Calculated properties

Formula, Space group, System, Theory, Remark, Result
the reactant complex of the gas-phase protolysis MoO2Cl2 + CH3CH(CH3)OH → MoO2(CH3CH(CH3)O)Cl + HCl, -, singlet, r2SCAN-D4//ωB97X-D3(BJ), not checked against measurements, "H(298 K) − ΣH(free reactants, 298 K) -48.3 kJ/mol"
bixbyite In₂O₃, -, "vacant O site, charge +1, spin 1/2, about C1 symmetry, nucleus: In with 5 O at 2.10 to 2.18 Å, 4.12 Å from the atom with the most spin", hybrid DFT (HSE06), probably depends on the cell's size; the isotropic part lacks core polarization, indium-115 isotropic HFC constant 429 MHz; ¹¹⁵In anisotropic HF coupling A_aniso (A∥ = A_iso + 2A_aniso) 9.06 MHz
gaseous [(TaF5)2]⁻, -, "doublet, anion of: tantalum pentafluoride dimer", ωB97X-D3(BJ), -, distance between the Ta atoms 3.430 Å; minimum internuclear distance r_min(Ta–F) 1.878 Å
Ru(0001) with a quarter monolayer of atomic oxygen adsorbed at hcp hollows in a (2×2) arrangement, -, "C atom (in C7H9Ru; bonded to 3 C and Ru) of the adsorbed product of the step Ru(EtCp)2 → Ru(EtCp)* + EtCp*, surface concentration Γ = 0.99 nm⁻²", PBEsol ΔSCF on r2SCAN+rVV10 geometries, not checked against measurements; the product may have lower forms, "core-level C 1s binding-energy shift (relative to C bonded to 3 C and Ru in gaseous Ru(EtCp)2, after adding the adsorbate-free surface's work function) 0.14 eV"
amorphous Ga-Zn oxide (Ga:Zn = 2:1), -, "Zn atom (neighbours O at 1.90, 1.94, 1.99 and 2.03 Å; nearest metal Ga at 3.04 Å; 2.77 Å from the defect) at interstitial H (charge 0; as H on metal; nearest metals Zn at 1.7 Å, Zn at 2.8 Å, Ga at 3.2 Å, Ga at 3.3 Å and Ga at 3.4 Å)", DFT (r2SCAN), a learned potential made the glass; this form is never the stable one in HSE06, local s spin magnetization inside the PAW sphere -0.003 electrons; p contribution to the atom's net spin in its projector augmented-wave (PAW) sphere -0.003 electrons; d spin density integrated over the atom's PAW sphere 0.003 electrons
clean TiN (100) facet, -, "reaction RuCp2 → C10H9Ru* + H* (by C-H scission, on the surface's metal atoms; RuCp2 = bis(cyclopentadienyl)ruthenium) at a full inhibitor layer of trimethoxy(propyl)silane (bound by Si(nPr)(OMe)3 → SiC5H13O2* + CH3O*; 1.7 per nm²), less one molecule per cell,, surface cell area 1.78 nm²", r2SCAN+rVV10, not checked against measurements; other bonds change too, "reaction energy with the products still adsorbed, referenced to the separated reactants -0.18 eV"
Al/Ni-terminated NiAl(110) with adsorbed AlCl₂F, -, -, rev-vdW-DF2, this method missed its lab check, "adsorption energy (negative values indicate binding) -1.78 eV; ΔE_f [Al(s), HCl(g), HF(g), H₂(g) reference] -5.03 eV"
F–H bond scission in adsorbed HF on Mo(110) with a F precoverage of 7.1 × 10^14 cm⁻², -, supercell area of 1.12 nm², harmonic transition-state theory on r2SCAN+rVV10//rev-vdW-DF2, the same calculation in rev-vdW-DF2 missed its lab check on clean surfaces' barriers; any barrier to entering the layer is left out, log10 of the unblocked reaction probability per gas-surface encounter at 300 °C (no blocking by the layer) -1.5
bare W(110), -, "surface W atom (bonded to 10 W, and to O of the adsorbate; level with the adsorbate-free surface's top heavy atom; one of 2 alike) beside reacted acetic acid (split into C2H4O (on W) and O (on W)), coverage 0.88 per nm²", RPBE ΔSCF on r2SCAN+rVV10 geometries, "its lab check passed, but had no case like this; other products may be lower", Fermi-referenced W 4f7/2 XPS binding energy calibrated to a single measured peak 31.30 eV; ΔBE(W 4f7/2) vs. the substrate peak -0.10 eV
TiI₄* + AlCl₂* → AlCl₂I* + TiI₃* step on the (110) surface of Al₃Ti with Al termination, -, -, RPBE//rev-vdW-DF2, this method puts whole depositions too far uphill, reaction energy for separately adsorbed reactants and products -0.18 eV
gaseous CF2, -, name: difluorocarbene, ωB97X-D3(BJ), -, charge on the C atom from Hirshfeld population analysis (HPA) 0.08 e; Hirshfeld charge q(F) per atom -0.04 e
4H-SiC, P63mc, "Pd on Si's site, on the hexagonal site of Si, net spin 0 μB at charge +2 and 1 μB at charge +1", HISS, this method missed its lab check, (+2/+1) charge transition level above the VBM 0.46 eV; (+2/+1) charge transition level below the CBM 3.22 eV
dissociative electron capture by SiCl(OH) in the gas phase giving SiCl + OH⁻, -, -, CCSD(T)//ωB97X-D3(BJ), not checked against measurements, reaction threshold energy from thermochemistry at 0 K 3.53 eV
SnSe₂ (top)/GaSe (bottom) bilayer with antiparallel alignment and AbbA CbA stacking, -, "stacking sequence read from the bottom up, capital letters denote anions, lattice-matched by strain", DFT (LDA), not checked against measurements, valence band maximum with respect to the top-surface vacuum level -5.815 eV; CBM vs. vacuum (top surface) -5.364 eV
gaseous CH2FI⁺, -, "doublet, cation of: fluoroiodomethane", ωB97X-D3(BJ), -, H–C–I angle 103 deg
amorphous Al₂O₃ network, -, one N2 molecule, r2SCAN+rVV10, "not checked against measurements; a learned potential made the glass; for the intact gas, which may also react with the glass", "E(host + gas) − E(host) − E(free gas) at the most stable site (median of 5 cells) 0.73 eV; median solution energy over 5 cells with zero-point correction (most favourable site in each, relative to the free gas, negative if bound) 0.80 eV"
Pt(MeCp) adsorbed on Si-terminated PtSi(011) (axes b < a < c), -, -, optB88-vdW//rev-vdW-DF2, the same calculation in rev-vdW-DF2 missed its lab check, "energy of formation from Pt(s), CH₄(g) and H₂(g) 5.26 eV"
GaInO₄Zn, P2/m, "H interstitial defect next to an O self-interstitial, ordered cation arrangement, net magnetization 0 μB (q = +1), 1 μB (q = 0), local-minimum rather than ground-state structure for q = +1", HISS, a lower electronic state was found; one charge is never the lowest (negative U); one vibration describes it poorly; from an extrapolated curve; such values missed their lab check, "Huang–Rhys factor in charge state 0, starting from the geometry of charge state +1 160"
surface-hydroxylated m-HfO₂(1̄11) (2.3 OH_t and 2.3 OH_br per nm²), -, "F atom (bonded to C, and to Hf of the surface) of intact adsorbed hexafluorobutadiene, surface concentration Γ = 0.76 nm⁻²", r2SCAN ΔSCF on r2SCAN+rVV10 geometries, "its lab check passed, but had no case like this; a bond of the surface opens", "F 1s binding energy (referenced to the vacuum level of the adsorbate-free surface, calibrated to one measured line) 693.54 eV"
"H₂SO₄-assisted Si(NH₂)₃-N(SiH₃)₂ + H2O reaction (aqueous Si–N cleavage, silicon nitride cluster model)", -, "with 3 extra water molecules treated explicitly, 1 mol L⁻¹ preassembled etchant, via an associative pathway", LC-ωPBE-D3(BJ)/SMD//B3LYP-D4, "this method missed its lab check; the change with temperature is unreliable; probably overstates the barrier, as another protonated group would leave first; ωB97M-V's Si-N barriers are far below those from measured etch rates", log10 of the per-bond transition state theory rate in s⁻¹ at 80 °C with 1 M preformed etchant complex -0.9; log10 of the per-bond transition state theory rate in s⁻¹ at 160 °C with 1 M preformed etchant complex 1.6
Ruddlesden-Popper Ca2TiO4, -, "(001) film at -2% biaxial strain, space group Pbca, the ideal Ruddlesden-Popper cell's axes a ≤ b, single domain at 0 K and fixed strain", DFT-PBEsol, the same calculation in r2SCAN+rVV10 missed its lab check, out-of-plane ε_r between E = −1 and +1 MV/cm 19.9; induced polarization along the film normal at E = 1 MV/cm 1.68 μC cm⁻²; stored energy density at an out-of-plane field of 1 MV/cm 0.84 J/cm³
c-Si, -, "substitutional As next to a N interstitial defect, minimum-energy configuration at every charge state", DFT (r2SCAN), the pair may not be bound, "relaxation volume ΔV_rel of the +2 charge state, Fermi energy at the valence band edge 8.5 Å3; relaxation volume for q = +2, E_F at the CBM 2.9 Å3; min. slope of formation energy vs. (001) biaxial tensile strain across orientational variants of the defect, q = +2, E_F = VBM -155 meV/%; largest (most positive) strain derivative of the formation energy among defect orientations, (001) biaxial tension, charge state +2, Fermi level at the valence band maximum 108 meV/%; dE_f/dε for uniaxial stress ∥ [110] (ε > 0 in tension, q = +2, E_F = E_VBM, min. over orientations) -83 meV/%; upper limit over orientations of the formation energy vs. tensile strain slope, uniaxial stress along [110], charge +2, Fermi energy at the valence band edge 128 meV/%"
freestanding MgO thin film with (110) surfaces and 10 cation layers derived from the Fm-3m rocksalt structure, -, "2×2 in-plane cell, uptake of 2 HCl per face per 50 Å²", r2SCAN+rVV10, not checked against measurements, "vertical distance from cation layer 1 to cation layer 2, counted from the surface and averaged over the upper and lower faces 1.439 Å; vertical distance from cation layer 2 to cation layer 3, counted from the surface and averaged over the upper and lower faces 1.491 Å; vertical distance from cation layer 3 to cation layer 4, counted from the surface and averaged over the upper and lower faces 1.481 Å; vertical distance from cation layer 4 to cation layer 5, counted from the surface and averaged over the upper and lower faces 1.478 Å; vertical distance from cation layer 5 to cation layer 6, counted from the surface and averaged over the upper and lower faces 1.484 Å"
gaseous BCl(NMe3), -, name: chloro(trimethylamine)boron, ωB97M-V//ωB97X-D3(BJ), -, ground-state multiplicity 1
"dehydrated amorphous SiO₂ with strained, exposed Si sites and 1.4 free OH/nm²", -, "F atom (in C4F6; bonded to C; F-C 1.36 Å; one of 4 alike) of reacted hexafluorobutadiene (inserted into a surface Si-O bond), surface concentration Γ = 0.69 nm⁻²", HSE06 ΔSCF on r2SCAN+rVV10 geometries, "its lab check passed, but had no case like this; one small patch, and a learned potential made the glass; the surface is metastable, as it has a lower form; other products may be lower", "F 1s binding energy (referenced to the vacuum level of the adsorbate-free surface, calibrated to one measured line) 693.19 eV"
gas-phase DEA reaction POF₂ + e⁻ → PF₂⁻ + O, -, -, r2SCAN-D4//ωB97X-D3(BJ), not checked against measurements, reaction threshold energy from thermochemistry at 0 K 4.74 eV
the gas-phase dissociation IrF2(NH2)⁻ → IrF2⁻ + NH2, -, -, ωB97M-V//ωB97X-D3(BJ), not checked against measurements, energy of dissociation at 0 K 2.07 eV
elementary step cyclo[CH(O)CH₂CH₂CHCHCH₂CH₂CH]* + O* -> cyclo[C(O)CH₂CH₂CHCHCH₂CH₂CH]* + OH* on the Cu(111) surface, -, -, rev-vdW-DF2, -, "r(C···H) of the scissile bond in the transition structure 1.28 Å; hydrogen-oxygen distance in the activated complex (bond being formed) 1.36 Å; ν_imag of the transition state (magnitude, slab frozen) 1326 1/cm; net Bader charge of the adsorbate at the transition state -1.33 e; zero-point energy contribution to the forward activation barrier -0.19 eV"
β-N₄Si₃, -, "P dopant on a Si site next to a H interstitial defect, charge -2, atom: N with 1 H at 1.02 Å and 2 Si at 1.69 Å, 1.0 Å from the defect", r2SCAN ΔSCF, such values missed their lab check, "nitrogen 1s core-electron binding energy minus its value at the same site in the defect-free lattice -1.14 eV; N 1s binding energy minus its site-averaged value in the defect-free lattice -1.44 eV; N 1s BE shift due to initial-state effects, relative to the same lattice site in the pristine bulk -1.39 eV; final-state contribution to the N 1s core-level shift relative to the same site in the perfect crystal 0.25 eV"
clean (110)-oriented GaAs surface, -, "Hf atom (in Cl3Hf; bonded to 3 Cl, and to As of the surface) of the adsorbed product of the step HfCl4 → HfCl3* + Cl*, surface concentration Γ = 0.74 nm⁻²", PBEsol ΔSCF on r2SCAN+rVV10 geometries, "its lab check passed, but had no case like this; its calibration, in a metal, may not carry over; the product may have lower forms; less sure, as electrons probably drifted into a level that the hole pulls down; less sure for a transition metal in a compound", "Hf 4f7/2 binding energy (referenced to the vacuum level of the adsorbate-free surface, calibrated to one measured line) 21.70 eV"
"slab model of the orthorhombic Pbcn ZrO₂ (100) surface (free-standing, 4 cation layers)", -, "bare slab, Miller indices for a 5.0 × 5.6 × 5.2 Å cell", r2SCAN+rVV10, "this method missed its lab check; the Pbcn crystal isn't quite a minimum; the film left that phase as it relaxed, and what it became depends on the search", "cation interlayer relaxation Δd_1,2 vs. bulk (counted from the surface inward, top and bottom averaged) -12.6 %; cation interlayer relaxation Δd_2,3 vs. bulk (counted from the surface inward, top and bottom averaged) 10.1 %"
A-La₂O₃, -, "Sn dopant on a La site, charge -1, atom: O with 1 Sn at 2.19 Å and 3 La at 2.39 Å, 2.2 Å from the defect", r2SCAN ΔSCF, such values missed their lab check, "oxygen 1s core-electron binding energy minus its value at the same site in the defect-free lattice 0.07 eV; O 1s binding energy minus its site-averaged value in the defect-free lattice 0.20 eV; O 1s BE shift due to initial-state effects, relative to the same lattice site in the pristine bulk 0.07 eV; final-state contribution to the O 1s core-level shift relative to the same site in the perfect crystal 0.00 eV"